Simulation summary

Compound; Case; Functional; Remark; Result
bare Al(111) substrate; ordered monolayer of the carboxylic acid C5H10O2 (R-COOH → RCOO* + ½ H2, R = butyl), 1-molecule cell, 3.63 molecules/nm²; BEEF-vdW on rev-vdW-DF2 geometries; "this kind of calculation missed its lab check; such changes were mostly too negative; a thicker slab binds a little more weakly"; change in work function on coating -1.20 eV
bare tetragonal SrTiO3(001), TiO2-ended; ordered monolayer of the phosphonic acid C10H6F17O3P (R-PO(OH)2 → RPO3H* + H*, R = 1H,1H,2H,2H-perfluorodecyl, H* on a surface anion), 3.3 molecules per nm², 1 per cell; rev-vdW-DF2; "this kind of calculation missed its lab check; such changes were mostly too negative"; change in work function on coating (the step in the vacuum level, with no band bending) 0.96 eV
Si(110), with one H on each top Si atom; ordered monolayer of the alkyne C12H5F17 (Si-H* + R-C≡CH → Si-CH=CHR*, R = 1H,1H,2H,2H-perfluorodecyl), 3.19 molecules per nm², 2 per cell; optB88-vdW on rev-vdW-DF2 geometries; "this kind of calculation missed its lab check; such changes were mostly too negative"; change in work function on coating (the step in the vacuum level, with no band bending) 0.28 eV
clean GaN(101̄0); ordered monolayer of the carboxylic acid C13H23F3O2 (R-COOH → RCOO* + H*, R = 12,12,12-trifluorododecyl, H* on a surface anion), 2-molecule cell, 2.43 molecules/nm²; BEEF-vdW on rev-vdW-DF2 geometries; "this kind of calculation missed its lab check; such changes were mostly too negative"; change in work function on coating (the step in the vacuum level, with no band bending) -0.47 eV
bare Ag(111) substrate; ordered monolayer of the alkyne C8H6 (R-C≡CH → RCC* + ½ H2, R = phenyl), 1-molecule cell, 3.47 molecules/nm²; optB88-vdW on rev-vdW-DF2 geometries; "this kind of calculation missed its lab check; such changes were mostly too negative; noisy by about 0.05 eV"; change in work function on coating -1.16 eV
clean TiN(100); ordered monolayer of the phosphonic acid C6H2F5O3P (R-PO(OH)2 → RPO3H* + ½ H2, R = pentafluorophenyl), 1-molecule cell, 2.8 molecules/nm²; rev-vdW-DF2; "this kind of calculation missed its lab check; such changes were mostly too negative"; change in work function on coating 0.96 eV
bare Mo(110) substrate; ordered monolayer of the carboxylic acid C12H24O3 (R-COOH → RCOO* + ½ H2, R = 11-hydroxyundecyl), 1-molecule cell, 4.77 molecules/nm²; optB88-vdW on rev-vdW-DF2 geometries; "this kind of calculation missed its lab check; such changes were mostly too negative; noisy by about 0.05 eV; a carboxylate has bent over, and binds through its carbon too"; change in work function on coating -0.23 eV
clean ZrN(100); ordered monolayer of the thiol C18H38S (R-SH → RS* + ½ H2, R = octadecyl), 2-molecule cell, 3.82 molecules/nm²; BEEF-vdW on rev-vdW-DF2 geometries; "this kind of calculation missed its lab check; such changes were mostly too negative"; change in work function on coating 1.01 eV
bare Ir(111) substrate; ordered monolayer of the alcohol C8H18O (R-OH → RO* + ½ H2, R = octyl), 1-molecule cell, 5.24 molecules/nm²; BEEF-vdW on rev-vdW-DF2 geometries; "this kind of calculation missed its lab check; such changes were mostly too negative"; change in work function on coating -1.15 eV
bare Pt(111) substrate; ordered monolayer of the phosphonic acid C12H24F3O3P (R-PO(OH)2 → RPO3H* + ½ H2, R = 12,12,12-trifluorododecyl), 2-molecule cell, 4.28 molecules/nm²; r2SCAN+rVV10 on rev-vdW-DF2 geometries; "this kind of calculation missed its lab check; such changes were mostly too negative"; change in work function on coating -0.15 eV
4H-SiC(0001), with one OH on each top Si atom; ordered monolayer of the silanetriol C11H24O3Si (O-H* + R-Si(OH)3 → O-Si(OH)2R* + H2O, R = undec-10-enyl), 4.88 molecules per nm², 2 per cell; r2SCAN+rVV10 on rev-vdW-DF2 geometries; "this kind of calculation missed its lab check; on the hexagonally stacked one of this polytype's two terraces; such changes were mostly too negative; the silanes aren't cross-linked; the uncoated slab has two close forms, which differ in work function"; change in work function on coating (the step in the vacuum level, with no band bending) 0.30 eV
bare Cu(110) substrate; ordered monolayer of the amine C6H7N (R-NH2 → RNH2*, R = phenyl), 2-molecule cell, 3.19 molecules/nm²; r2SCAN+rVV10 on rev-vdW-DF2 geometries; "this kind of calculation missed its lab check; such changes were mostly too negative; a thicker slab binds a little more weakly"; change in work function on coating -1.56 eV
pristine (101̄0) surface of wurtzite ZnO; ordered monolayer of the thiol C6HF5S (R-SH → RS* + H*, R = pentafluorophenyl, H* on a surface anion), 2-molecule cell, 2.39 molecules/nm²; r2SCAN+rVV10 on rev-vdW-DF2 geometries; "this kind of calculation missed its lab check; such changes were mostly too negative"; change in work function on coating (the step in the vacuum level, with no band bending) 0.30 eV
clean MgO(100); ordered monolayer of the thiol C12H26S (R-SH → RS* + H*, R = dodecyl, H* on a surface anion), 2-molecule cell, 3.25 molecules/nm²; r2SCAN+rVV10 on rev-vdW-DF2 geometries; "this kind of calculation missed its lab check; such changes were mostly too negative; protons moved, so the layer isn't quite the equation's product"; change in work function on coating (the step in the vacuum level, with no band bending) 0.52 eV
bare Co(0001); ordered monolayer of the thiol C11H25NS (R-SH → RS* + ½ H2, R = 11-aminoundecyl), 4.76 molecules per nm², 1 per cell; BEEF-vdW on rev-vdW-DF2 geometries; "this kind of calculation missed its lab check; such changes were mostly too negative"; change in work function on coating -1.65 eV
bare Ni(111); ordered monolayer of the phosphonic acid C18H39O3P (R-PO(OH)2 → RPO3* + H2, R = octadecyl), 3.21 molecules per nm², 1 per cell; optB88-vdW on rev-vdW-DF2 geometries; "this kind of calculation missed its lab check; such changes were mostly too negative; noisy by about 0.05 eV"; change in work function on coating -0.88 eV
clean RuO₂(110); ordered monolayer of the sulfonic acid C8H18O3S (R-SO3H → RSO3* + H*, R = octyl, H* on a surface anion), 2-molecule cell, 3.4 molecules/nm²; r2SCAN+rVV10 on rev-vdW-DF2 geometries; "this kind of calculation missed its lab check; r2SCAN+rVV10's magnetism here may be an artefact; such changes were mostly too negative; without spin, though the layer may be magnetic"; change in work function on coating 0.02 eV
bare CoSi2(111), ending in a Si-Co-Si trilayer; ordered monolayer of the thiol C12H26S (R-SH → RS* + ½ H2, R = dodecyl), 2-molecule cell, 3.28 molecules/nm²; rev-vdW-DF2; "this kind of calculation missed its lab check; such changes were mostly too negative"; change in work function on coating -1.53 eV
bare β-Ga2O3(010); ordered monolayer of the carboxylic acid C7H6O2 (R-COOH → RCOO* + H*, R = phenyl, H* on a surface anion), 2.91 molecules per nm², 2 per cell; r2SCAN+rVV10 on rev-vdW-DF2 geometries; "this kind of calculation missed its lab check; such changes were mostly too negative"; change in work function on coating (the step in the vacuum level, with no band bending) -2.25 eV
bare WC(0001), ending in W; ordered monolayer of the thiol C8H18S (R-SH → RS* + ½ H2, R = octyl), 5.47 molecules per nm², 2 per cell; optB88-vdW on rev-vdW-DF2 geometries; "this kind of calculation missed its lab check; such changes were mostly too negative; noisy by about 0.05 eV"; change in work function on coating -2.34 eV
Ge(100)-(2×1), with one H on each dimer atom; ordered monolayer of the alkene C13H24 (Ge-H* + R-CH=CH2 → Ge-CH2CH2R*, R = undec-10-enyl), 3.13 molecules per nm², 1 per cell; rev-vdW-DF2; "this kind of calculation missed its lab check; such changes were mostly too negative"; change in work function on coating (the step in the vacuum level, with no band bending) -0.52 eV
bare RuAl(110); ordered monolayer of the amine C10H6F17N (R-NH2 → RNH2*, R = 1H,1H,2H,2H-perfluorodecyl), 3.19 molecules per nm², 2 per cell; optB88-vdW on rev-vdW-DF2 geometries; "this kind of calculation missed its lab check; r2SCAN+rVV10's magnetism here may be an artefact; such changes were mostly too negative; noisy by about 0.05 eV"; change in work function on coating -1.07 eV
bare Au(111) substrate; ordered monolayer of C6H6O (R-OH → RO* + ½ H2, R = phenyl), 2-molecule cell, 3.92 molecules/nm²; rev-vdW-DF2; "this kind of calculation missed its lab check; such changes were mostly too negative; without the herringbone reconstruction"; change in work function on coating -0.64 eV
clean AlN(101̄0); ordered monolayer of the phosphonic acid C11H23O3P (R-PO(OH)2 → RPO3H* + H*, R = undec-10-enyl, H* on a surface anion), 1-molecule cell, 3.24 molecules/nm²; optB88-vdW on rev-vdW-DF2 geometries; "this kind of calculation missed its lab check; such changes were mostly too negative; protons moved, so the layer isn't quite the equation's product"; change in work function on coating (the step in the vacuum level, with no band bending) 0.94 eV